Relaxed structures from a DFT study of Ti(C6H6)2 adsorbed on Si-terminated C54-TiSi2(111) precovered with 7.7 CH3 per nm²

They can include metastable forms and reference structures, such as a clean host or a free molecule. Learned potentials proposed many of the starting structures, and made any amorphous part.

A slab (C26H54Si64Ti33), relaxed in rev-vdW-DF2 with the first 40 atoms held:
177
Lattice="13.9682 0 0 -5.9337 13.0041 0 0 0 27.5" pbc="T T F"
Si 10.981 0.555 6
Si 1.509 2.181 6
Si 6.006 3.806 6
Si 10.502 5.432 6
Si 1.03 7.057 6
Si 5.526 8.683 6
Si -3.946 10.308 6
Si 0.551 11.934 6
Si 8.08 1.548 6.934
Si -1.392 3.174 6.934
Si 3.104 4.799 6.934
Si 7.601 6.425 6.934
Si -1.871 8.05 6.934
Si 2.625 9.676 6.934
Si 7.122 11.301 6.934
Si -2.35 12.927 6.934
Ti 13.449 0.798 7.256
Ti 3.977 2.423 7.256
Ti 8.473 4.049 7.256
Ti -0.999 5.674 7.256
Ti 3.498 7.3 7.256
Ti 7.994 8.925 7.256
Ti -1.478 10.551 7.256
Ti 3.019 12.176 7.256
Ti 6.051 0.165 8.19
Ti 10.548 1.791 8.19
Ti 1.076 3.416 8.19
Ti 5.572 5.042 8.19
Ti 10.068 6.667 8.19
Ti 0.597 8.293 8.19
Ti 5.093 9.918 8.19
Ti -4.379 11.544 8.19
Si 1.948 1.04 8.512
Si 6.445 2.666 8.512
Si 10.941 4.291 8.512
Si 1.469 5.917 8.512
Si 5.965 7.542 8.512
Si -3.506 9.168 8.512
Si 0.99 10.793 8.512
Si 5.486 12.419 8.512
Si 8.018 5.339 9.44
Si -1.935 11.842 9.432
Si 8.492 0.45 9.454
Si 12.992 2.099 9.482
Si 3.513 3.697 9.49
Si -1.466 6.956 9.456
Si 3.04 8.597 9.486
Si 7.533 10.207 9.491
Si 4.351 1.271 9.714
Si 8.843 2.93 9.697
Si 8.366 7.776 9.723
Si -1.103 9.431 9.695
Si -0.623 4.53 9.775
Si 3.854 6.156 9.76
Si 3.39 11.03 9.779
Si 7.871 12.667 9.767
Si 1.452 2.231 10.475
Si 5.924 3.914 10.542
Si 5.479 8.752 10.457
Si -4.023 10.412 10.528
Si 10.927 0.669 10.567
Si 0.973 7.157 10.567
Si 10.453 5.531 10.678
Si 0.515 12.03 10.663
Ti 6.786 1.563 11.067
Ti 6.337 6.376 11.109
Ti -3.165 8.073 11.085
Ti -3.596 12.863 11.119
Ti 1.766 4.736 11.244
Ti 5.782 11.259 11.224
Ti 11.4 3.125 11.256
Ti 1.43 9.62 11.251
Ti -1.602 10.639 11.85
Ti 13.378 0.906 11.939
Ti 4.006 2.476 11.881
Ti 8.345 4.146 11.861
Ti -1.13 5.777 11.902
Ti 3.424 7.371 11.931
Ti 8.015 8.999 11.892
Ti 2.898 12.281 11.904
Si 9.275 1.773 12.104
Si -0.683 8.264 12.097
Si 4.82 0.061 12.216
Si 8.789 6.579 12.22
Si 4.261 4.998 12.438
Si 8.242 11.537 12.429
Si 5.572 8.723 12.749
Si 1.582 2.254 12.776
Si -0.467 3.448 12.982
Si 3.512 9.91 12.966
Si 11.025 0.342 13.08
Si 6.162 3.446 13.077
Si 1.067 6.858 13.082
Si -3.815 10.034 13.052
Si 0.491 11.248 13.346
Si 10.441 4.705 13.385
H 8.316 0.147 13.771
H -1.424 6.292 13.922
H 3.868 2.178 14.036
H -2.975 7.154 14.038
H 13.705 0.534 14.122
C 4.147 5.965 14.14
H 3.725 7.003 14.101
H 7.825 8.832 14.06
C 8.177 12.493 14.14
C -2.514 6.167 14.158
C 2.775 2.183 14.286
C 6.722 8.841 14.276
C 1.556 12.576 14.251
H 6.809 0.368 14.586
H 5.149 6.065 14.582
H -4.783 12.567 14.566
H -0.999 9.691 14.701
H 2.615 1.248 14.845
H 9.359 2.895 14.79
H 3.486 5.415 14.829
H 6.514 9.777 14.815
H 7.523 11.946 14.835
H 2.616 3.052 14.941
C -0.401 3.544 14.924
H 6.561 7.98 14.94
C 3.542 9.879 14.914
C -0.142 10.342 14.922
C 11.044 0.288 15.012
C 6.203 3.207 15
C 10.089 3.694 14.978
C 1.073 6.876 15.016
C -3.696 10.026 14.99
H 1.992 12.086 15.135
H -2.489 5.921 15.234
H 5.847 2.199 15.268
H 0.626 3.752 15.256
H -1.039 4.333 15.34
H 3.867 8.89 15.275
H -3.108 9.152 15.313
H 2.552 10.07 15.345
H 4.231 10.631 15.324
H -3.177 10.928 15.35
H 10.038 0.492 15.409
H 11.742 1.021 15.44
H -0.705 2.586 15.376
H 11.005 3.229 15.368
H 7.218 3.337 15.399
H 1.272 5.865 15.402
H 0.087 7.194 15.391
H 1.836 7.558 15.417
H 0.639 9.706 15.364
H 5.416 12.292 15.355
H 5.54 3.936 15.492
H 9.063 7.517 15.521
H 9.281 9.972 15.468
H 9.689 4.371 15.749
H 7.133 5.931 15.703
H -0.45 11.094 15.669
C 8.931 6.932 16.429
C 7.826 6.038 16.538
H 7.335 10.202 17.028
H 5.274 8.755 17.109
H -3.293 7.775 17.441
C 9.851 7.065 17.512
C 7.631 5.282 17.731
H 6.771 4.62 17.82
C 5.967 8.766 17.95
C 7.132 9.588 17.905
Ti 7.78 7.462 18.284
C 9.658 6.307 18.706
C 8.548 5.416 18.815
H 8.962 10.179 18.939
C 8.056 9.578 18.991
H 4.854 7.281 19.099
C 5.725 7.934 19.082
H 10.341 6.429 19.545
H 8.386 4.86 19.737
C 7.814 8.745 20.125
C 6.648 7.922 20.169
H 8.533 8.715 20.941
H 6.479 7.264 21.02

A slab (C26H54Si64Ti33), relaxed in rev-vdW-DF2 with the first 40 atoms held:
177
Lattice="13.9682 0 0 -5.9337 13.0041 0 0 0 27.5" pbc="T T F"
Si 10.981 0.555 6
Si 1.509 2.181 6
Si 6.006 3.806 6
Si 10.502 5.432 6
Si 1.03 7.057 6
Si 5.526 8.683 6
Si -3.946 10.308 6
Si 0.551 11.934 6
Si 8.08 1.548 6.934
Si -1.392 3.174 6.934
Si 3.104 4.799 6.934
Si 7.601 6.425 6.934
Si -1.871 8.05 6.934
Si 2.625 9.676 6.934
Si 7.122 11.301 6.934
Si -2.35 12.927 6.934
Ti 13.449 0.798 7.256
Ti 3.977 2.423 7.256
Ti 8.473 4.049 7.256
Ti -0.999 5.674 7.256
Ti 3.498 7.3 7.256
Ti 7.994 8.925 7.256
Ti -1.478 10.551 7.256
Ti 3.019 12.176 7.256
Ti 6.051 0.165 8.19
Ti 10.548 1.791 8.19
Ti 1.076 3.416 8.19
Ti 5.572 5.042 8.19
Ti 10.068 6.667 8.19
Ti 0.597 8.293 8.19
Ti 5.093 9.918 8.19
Ti -4.379 11.544 8.19
Si 1.948 1.04 8.512
Si 6.445 2.666 8.512
Si 10.941 4.291 8.512
Si 1.469 5.917 8.512
Si 5.965 7.542 8.512
Si -3.506 9.168 8.512
Si 0.99 10.793 8.512
Si 5.486 12.419 8.512
Si 8.018 5.339 9.44
Si -1.934 11.843 9.431
Si 8.492 0.451 9.454
Si 12.992 2.099 9.482
Si 3.513 3.697 9.49
Si -1.466 6.956 9.456
Si 3.04 8.597 9.486
Si 7.533 10.207 9.49
Si 4.352 1.271 9.714
Si 8.843 2.93 9.697
Si 8.366 7.776 9.723
Si -1.103 9.431 9.695
Si -0.623 4.53 9.775
Si 3.854 6.156 9.76
Si 3.39 11.029 9.779
Si 7.871 12.667 9.766
Si 1.452 2.23 10.476
Si 5.924 3.914 10.542
Si 5.481 8.754 10.456
Si -4.023 10.412 10.528
Si 10.927 0.67 10.567
Si 0.973 7.157 10.567
Si 10.452 5.531 10.678
Si 0.516 12.031 10.663
Ti 6.786 1.563 11.068
Ti 6.337 6.377 11.11
Ti -3.166 8.073 11.085
Ti -3.595 12.863 11.118
Ti 1.766 4.736 11.244
Ti 1.429 9.62 11.25
Ti 5.782 11.26 11.223
Ti 11.4 3.125 11.257
Ti 13.38 0.906 11.938
Ti 4.006 2.476 11.881
Ti 8.345 4.146 11.861
Ti -1.13 5.776 11.902
Ti 3.423 7.37 11.932
Ti 8.014 8.999 11.892
Ti -1.603 10.639 11.851
Ti 2.9 12.281 11.905
Si 9.275 1.773 12.106
Si -0.683 8.263 12.096
Si 4.822 0.061 12.216
Si 8.789 6.58 12.222
Si 4.26 4.998 12.437
Si 8.244 11.537 12.428
Si 5.569 8.72 12.747
Si 1.583 2.257 12.776
Si -0.468 3.448 12.983
Si 3.509 9.908 12.965
Si 11.027 0.343 13.079
Si 6.162 3.447 13.077
Si 1.066 6.858 13.082
Si -3.816 10.03 13.052
Si 0.492 11.253 13.342
Si 10.441 4.705 13.385
H 8.327 0.137 13.778
H -1.422 6.29 13.921
H 3.869 2.176 14.037
H -2.972 7.153 14.04
H 13.711 0.535 14.121
C 4.145 5.965 14.139
H 3.724 7.003 14.101
H 7.815 8.845 14.064
C 8.181 12.493 14.138
C -2.512 6.165 14.158
C 2.775 2.183 14.286
C 6.713 8.855 14.276
C 1.564 12.567 14.256
H 6.822 0.36 14.598
H 5.146 6.064 14.58
H -4.777 12.566 14.563
H -1.023 9.708 14.682
H 2.613 1.248 14.844
H 9.357 2.893 14.788
H 3.484 5.415 14.827
H 6.499 9.796 14.803
H 7.527 11.947 14.835
H 2.617 3.052 14.941
C -0.404 3.541 14.925
C 3.532 9.878 14.914
C -0.163 10.354 14.911
C 11.049 0.287 15.011
C 6.203 3.212 15
C 10.08 3.698 14.979
C 1.072 6.876 15.017
H 6.55 8.001 14.951
C -3.7 10.015 14.99
H 1.998 12.066 15.134
H -2.486 5.918 15.233
H 5.876 2.194 15.266
H 0.623 3.745 15.259
H -1.04 4.332 15.342
H 3.938 8.921 15.28
H -3.105 9.146 15.311
H 2.522 9.979 15.33
H 4.145 10.688 15.333
H 10.043 0.488 15.41
H 11.745 1.022 15.438
H -0.711 2.583 15.376
H 10.995 3.243 15.383
H 7.212 3.37 15.405
H 1.261 5.863 15.402
H 0.089 7.202 15.39
H 1.841 7.551 15.418
H 0.609 9.712 15.362
H -3.192 10.92 15.355
H 5.425 12.292 15.353
H 5.517 3.921 15.49
H 9.045 7.475 15.474
H 9.277 9.948 15.466
H 9.666 4.377 15.742
H 7.063 5.966 15.744
H -0.474 11.108 15.654
C 8.916 6.915 16.399
C 7.783 6.064 16.556
H 7.384 10.234 16.939
H 5.295 8.857 17.218
H -3.253 7.716 17.346
C 9.868 7.038 17.454
C 7.592 5.343 17.771
H 6.711 4.715 17.897
C 7.227 9.66 17.851
C 6.044 8.879 18.009
Ti 7.837 7.529 18.272
C 9.681 6.313 18.669
H 9.144 10.228 18.727
C 8.542 5.467 18.828
C 8.226 9.66 18.869
C 5.858 8.1 19.189
H 4.97 7.477 19.293
H 10.39 6.428 19.487
H 8.384 4.937 19.766
C 8.039 8.88 20.049
C 6.855 8.1 20.209
H 8.813 8.857 20.814
H 6.726 7.482 21.096

A slab (C26H54Si64Ti33), relaxed in rev-vdW-DF2 with the first 40 atoms held:
177
Lattice="13.9682 0 0 -5.9337 13.0041 0 0 0 27.5" pbc="T T F"
Si 10.981 0.555 6
Si 1.509 2.181 6
Si 6.006 3.806 6
Si 10.502 5.432 6
Si 1.03 7.057 6
Si 5.526 8.683 6
Si -3.946 10.308 6
Si 0.551 11.934 6
Si 8.08 1.548 6.934
Si -1.392 3.174 6.934
Si 3.104 4.799 6.934
Si 7.601 6.425 6.934
Si -1.871 8.05 6.934
Si 2.625 9.676 6.934
Si 7.122 11.301 6.934
Si -2.35 12.927 6.934
Ti 13.449 0.798 7.256
Ti 3.977 2.423 7.256
Ti 8.473 4.049 7.256
Ti -0.999 5.674 7.256
Ti 3.498 7.3 7.256
Ti 7.994 8.925 7.256
Ti -1.478 10.551 7.256
Ti 3.019 12.176 7.256
Ti 6.051 0.165 8.19
Ti 10.548 1.791 8.19
Ti 1.076 3.416 8.19
Ti 5.572 5.042 8.19
Ti 10.068 6.667 8.19
Ti 0.597 8.293 8.19
Ti 5.093 9.918 8.19
Ti -4.379 11.544 8.19
Si 1.948 1.04 8.512
Si 6.445 2.666 8.512
Si 10.941 4.291 8.512
Si 1.469 5.917 8.512
Si 5.965 7.542 8.512
Si -3.506 9.168 8.512
Si 0.99 10.793 8.512
Si 5.486 12.419 8.512
Si 8.02 5.337 9.436
Si -1.934 11.841 9.438
Si 8.489 0.451 9.456
Si 12.993 2.094 9.486
Si 3.514 3.702 9.491
Si -1.459 6.955 9.452
Si 3.039 8.599 9.482
Si 7.53 10.201 9.49
Si 4.351 1.274 9.721
Si 8.849 2.924 9.695
Si 8.364 7.774 9.713
Si -1.108 9.433 9.697
Si -0.626 4.527 9.774
Si 3.852 6.162 9.766
Si 3.395 11.029 9.775
Si 7.872 12.662 9.766
Si 1.46 2.243 10.468
Si 5.928 3.908 10.528
Si 5.468 8.736 10.474
Si -4.029 10.416 10.542
Si 10.926 0.66 10.571
Si 0.972 7.169 10.567
Si 10.463 5.529 10.666
Si 0.505 12.031 10.673
Ti 6.789 1.57 11.083
Ti 6.343 6.363 11.109
Ti -3.166 8.068 11.067
Ti -3.609 12.875 11.109
Ti 1.763 4.752 11.225
Ti 5.783 11.241 11.241
Ti 11.393 3.121 11.253
Ti 1.445 9.625 11.254
Ti 8.361 4.141 11.843
Ti 13.381 0.881 11.943
Ti 4.004 2.488 11.892
Ti -1.123 5.78 11.896
Ti 3.424 7.4 11.94
Ti 8.018 8.982 11.881
Ti -1.615 10.644 11.859
Ti 2.892 12.28 11.899
Si 9.274 1.767 12.11
Si -0.681 8.272 12.105
Si 4.782 0.069 12.213
Si 8.802 6.568 12.197
Si 4.229 5.026 12.431
Si 8.275 11.505 12.436
Si 1.565 2.261 12.763
Si 5.592 8.753 12.774
Si -0.493 3.436 12.979
Si 6.151 3.517 13.041
Si 3.54 9.944 12.982
Si 11.023 0.334 13.086
Si 1.069 6.844 13.082
Si -3.793 9.948 13.085
Si 10.437 4.718 13.372
Si 0.504 11.21 13.356
H -1.438 6.324 13.908
H 2.569 12.864 13.894
H 3.853 2.192 14.038
H 7.878 8.673 14.033
H 13.719 0.523 14.109
H 6.924 0.633 14.098
C 4.15 5.977 14.141
H 3.763 7.029 14.115
H -2.996 7.153 14.064
C 8.19 12.481 14.134
C -2.519 6.172 14.16
C 1.499 12.667 14.164
C 2.758 2.306 14.262
C 6.784 8.693 14.284
H 5.156 6.04 14.579
H -4.769 12.566 14.558
H 9.273 2.967 14.806
H 2.643 3.246 14.821
H 3.481 5.441 14.831
H -0.654 9.446 14.762
H 7.531 11.939 14.831
H 2.542 1.45 14.918
C -0.472 3.492 14.922
H 6.617 7.765 14.853
H 6.634 9.57 14.93
C 3.575 10.009 14.927
C 11.025 0.276 15.019
C 6.307 3.497 14.971
C 9.981 3.786 14.991
C 1.066 6.766 15.015
C -3.782 9.68 15.009
C 0.099 10.224 14.954
H -2.47 5.908 15.231
H 1.58 12.376 15.226
H -0.945 2.586 15.333
H 6.926 2.637 15.273
H 0.558 3.521 15.305
H -0.996 4.364 15.334
H 6.808 4.41 15.328
H 1.22 5.727 15.342
H 9.862 8.657 15.26
H 4.607 10.115 15.29
H 3 10.846 15.342
H 10.046 0.597 15.408
H 0.093 7.104 15.403
H 3.174 9.074 15.352
H 0.995 9.734 15.364
H -2.781 9.838 15.437
H 5.269 12.249 15.356
H 11.798 0.923 15.457
H 5.327 3.409 15.465
H 10.87 3.366 15.483
H 1.851 7.391 15.463
H -4.48 10.38 15.495
H -2.344 12.095 15.529
H 9.512 4.507 15.682
H -0.292 10.92 15.714
H 5.611 0.468 16.096
C -2.364 12.756 16.396
C 4.717 0.539 16.714
H -4.396 12.21 16.997
C -3.53 12.833 17.218
H -1.265 9.505 17.457
C 4.703 1.399 17.851
H 5.593 1.972 18.109
H 0.812 10.765 18.097
C 2.389 0.691 18.355
C -1.262 10.129 18.35
Ti -1.78 12.315 18.513
C 3.54 1.473 18.674
C -0.082 10.843 18.715
H -3.356 9.744 18.83
H 1.511 0.728 18.999
C -2.447 10.261 19.133
H 3.54 2.104 19.561
C -0.086 11.687 19.864
H 0.803 12.261 20.121
C -2.451 11.106 20.283
C -1.27 11.818 20.649
H -3.363 11.231 20.864
H -1.281 12.487 21.508

A slab (C26H54Si64Ti33), relaxed in rev-vdW-DF2 with the first 40 atoms held:
177
Lattice="13.9682 0 0 -5.9337 13.0041 0 0 0 27.5" pbc="T T F"
Si 10.981 0.555 6
Si 1.509 2.181 6
Si 6.006 3.806 6
Si 10.502 5.432 6
Si 1.03 7.057 6
Si 5.526 8.683 6
Si -3.946 10.308 6
Si 0.551 11.934 6
Si 8.08 1.548 6.934
Si -1.392 3.174 6.934
Si 3.104 4.799 6.934
Si 7.601 6.425 6.934
Si -1.871 8.05 6.934
Si 2.625 9.676 6.934
Si 7.122 11.301 6.934
Si -2.35 12.927 6.934
Ti 13.449 0.798 7.256
Ti 3.977 2.423 7.256
Ti 8.473 4.049 7.256
Ti -0.999 5.674 7.256
Ti 3.498 7.3 7.256
Ti 7.994 8.925 7.256
Ti -1.478 10.551 7.256
Ti 3.019 12.176 7.256
Ti 6.051 0.165 8.19
Ti 10.548 1.791 8.19
Ti 1.076 3.416 8.19
Ti 5.572 5.042 8.19
Ti 10.068 6.667 8.19
Ti 0.597 8.293 8.19
Ti 5.093 9.918 8.19
Ti -4.379 11.544 8.19
Si 1.948 1.04 8.512
Si 6.445 2.666 8.512
Si 10.941 4.291 8.512
Si 1.469 5.917 8.512
Si 5.965 7.542 8.512
Si -3.506 9.168 8.512
Si 0.99 10.793 8.512
Si 5.486 12.419 8.512
Si 8.497 0.455 9.44
Si -1.469 6.948 9.448
Si -1.938 11.837 9.435
Si 12.99 2.09 9.477
Si 3.509 3.696 9.49
Si 8.046 5.325 9.468
Si 3.019 8.589 9.466
Si 7.524 10.217 9.482
Si 4.338 1.27 9.71
Si 8.849 2.924 9.704
Si 3.831 6.161 9.74
Si 8.335 7.794 9.732
Si -1.105 9.417 9.683
Si -0.638 4.526 9.757
Si 3.384 11.043 9.768
Si 7.875 12.668 9.77
Si 5.386 8.775 10.423
Si 1.445 2.233 10.469
Si 5.967 3.933 10.523
Si -4.031 10.4 10.516
Si 10.922 0.661 10.568
Si 0.952 7.157 10.568
Si 10.451 5.52 10.696
Si 0.511 12.023 10.651
Ti 6.794 1.546 11.034
Ti 6.313 6.413 11.072
Ti -3.149 8.065 11.084
Ti -3.615 12.857 11.12
Ti 11.402 3.115 11.24
Ti 1.751 4.74 11.228
Ti 1.417 9.625 11.219
Ti 5.8 11.246 11.245
Ti -1.563 10.64 11.821
Ti 3.989 2.46 11.898
Ti 8.402 4.149 11.905
Ti -1.112 5.779 11.882
Ti 3.384 7.391 11.899
Ti 8.016 9.012 11.922
Ti 2.876 12.287 11.891
Ti 13.368 0.885 11.954
Si 9.274 1.764 12.117
Si -0.668 8.274 12.115
Si 4.778 0.052 12.171
Si 8.693 6.619 12.338
Si 4.168 5.017 12.399
Si 8.241 11.535 12.477
Si 5.58 8.741 12.675
Si 1.585 2.171 12.771
Si 6.102 3.401 12.845
Si -0.44 3.445 12.948
Si 3.511 9.939 12.906
Si -3.778 10.108 13.006
Si 11.011 0.318 13.09
Si 1.078 6.836 13.091
Si 10.573 4.58 13.379
Si 0.494 11.201 13.369
H -2.923 7.138 13.808
H -1.391 6.245 13.926
H 2.495 12.967 13.859
H 3.895 2.188 14.036
H 6.82 0.624 14.14
H 8.124 4.388 14.102
C 4.193 5.913 14.133
C -2.501 6.16 14.071
H 3.766 6.946 14.133
C 8.38 7.459 14.072
H 8.05 8.531 14.081
H 13.675 0.536 14.16
C 8.148 12.496 14.181
C 1.455 12.69 14.167
C 2.794 2.152 14.274
C 7.135 3.919 14.354
H 5.218 6.021 14.51
H 7.553 6.918 14.555
H -4.817 12.57 14.621
H 9.264 7.435 14.724
H 2.666 1.207 14.825
H -0.569 9.406 14.831
C 3.59 10.041 14.842
H 9.755 2.736 14.921
H 2.606 3.008 14.936
C -0.312 3.58 14.885
H 3.581 5.343 14.85
C -3.56 10.076 14.93
H 7.486 11.941 14.862
C 11.018 0.217 15.024
H 7.358 3.032 14.965
H 6.612 4.669 14.965
C 1.099 6.821 15.026
C 0.093 10.265 15
C 10.334 3.659 15.054
H 0.735 3.736 15.175
H -2.568 6.045 15.168
H -2.951 9.206 15.224
H 4.64 10.11 15.161
H 1.583 12.384 15.219
H -0.883 4.42 15.3
H 3.166 9.128 15.289
H 3.061 10.907 15.262
H -3.032 10.982 15.264
H 5.364 12.204 15.336
H 10.013 0.427 15.422
H -0.655 2.653 15.373
H 1.388 5.824 15.389
H 0.103 7.056 15.431
H 1.814 7.554 15.427
H -4.531 10.011 15.444
H 11.725 0.929 15.471
H 1.004 9.909 15.504
H 11.275 3.406 15.556
H 9.769 4.33 15.727
H -0.417 10.972 15.678
H 5.231 7.942 15.835
H 6.784 9.907 16.033
C 6.025 7.931 16.579
C 6.902 9.051 16.699
H 5.466 5.98 17.39
C 6.164 6.815 17.459
C 7.917 9.059 17.704
H 3.093 9.283 17.745
H 8.567 9.925 17.817
H 4.612 11.285 17.787
C 7.175 6.825 18.465
C 8.051 7.945 18.586
C 3.796 9.413 18.567
C 4.66 10.549 18.59
Ti 5.922 8.698 18.669
H 7.255 5.995 19.166
H 8.798 7.968 19.378
H 3.25 7.543 19.556
C 3.885 8.427 19.595
C 5.61 10.7 19.644
H 6.291 11.55 19.645
C 4.836 8.578 20.647
C 5.698 9.714 20.672
H 4.93 7.808 21.41
H 6.448 9.81 21.455
